Simulation summary

At the HSE06 hybrid DFT level, phosphorus on the silicon site (site 2 of 2) in AuSiAs [P1, #1] (on 1 of 12 sublattice sites) shows a substitution energy of 0.32 eV.
According to HISS+SOC, a (110)-oriented surface of Cs2Ga2As2O [C2/m, #12] (7.6 Å thick film) has an ionization potential (IP) of 3.42 eV.
At the r2SCAN+rVV10 level, a (100)-oriented surface of Cu2GeSSe2 [Cmc2_1, #36] (17.3 Å thick film) shows an electron affinity (EA) of 4.35 eV.
At the DFT-LDA level, tin on the silicon site in B20 nickel monosilicide [P2_13, #198] (Sn doping level: 25%) shows a near-Fermi-level density of states (DOS, window half-width ≈ 0.4 eV) of 0.409 states/eV per atom.
At the r2SCAN meta-GGA level, the (110) surface of MgYSc4 [P4/mmm] (9.4 Å film) shows a calculated band gap of 0.00 eV.
At the DFT-LDA level, the neutral arsenic vacancy (site 3 of 5) in InGa2B2As5 [Cm, #8] (30-atom cell, chemical potentials of the pure elements) (remark: doubtful: it includes the strain energy of another functional's geometry) shows an energy of formation of 3.12 eV.
According to GGA-PBEsol, arsenic on the selenium site (next to 2 Cd and 2 Zn) in Cd3Zn5S5Se3 [Cm, #8] (on 1 of 6 sublattice sites) has a substitution energy of 1.84 eV.
According to GGA-PBEsol, the neutral chromium vacancy (site 2 of 2) in molybdenum chromium nitride Mo5Cr3N8 [Pmm2, #25] (32-site supercell) has a near-Fermi-level density of states (DOS, window half-width ≈ 0.4 eV) of 0.512 states/eV per atom, a total spin moment per cell of 0.000 Bohr magnetons and a largest local magnetic moment (spin contribution) of 0.000 Bohr magnetons.